Calculated properties

| Compound | Space group | Functional | Remark | Result |
|---|---|---|---|---|
| Zn3Zr4Nb | No. 123 | HSE | doubtful: it includes the strain energy of another functional's geometry | E_form -0.17 eV/atom |
| Sn2Zn2S3Se | No. 8 | r²SCAN | - | calculated band gap 1.18 eV |